Calculated properties

Formula	Space group	Functional	Spin splitting ΔE_VB [meV]	Valence-band linear Rashba/Dresselhaus spin-splitting coefficient [eV Å]	Spin-orbit-induced spin splitting in the conduction band [meV]	Spin-splitting coefficient α_CB [eV Å]
tetragonal Ba8Hf3Sb4O24	I4/mmm	r2SCAN + SOC	0.00	0.00	0.00	0.00